Calculated properties

| Compound | System | Functional | Remark | Log10 of the backward rate constant in s⁻¹ (300 °C, per site at unit coverages) | Log10 of the reaction probability per collision from the gas (300 °C, if the layer doesn't block it) |
|---|---|---|---|---|---|
| surface reaction Si$_{2}$H$_{6}$(ads) → SiH$_{3}$SiH$_{2}$(ads) + H(ads) on Co/Si-terminated CoSi(100) initially covered with CO at 3.4 per nm² | 1.17 nm² cell | harmonic transition-state theory on rev-vdW-DF2 | this method missed its lab check on clean surfaces' barriers; no saddle was found on the path | 8.9 | 0.0 |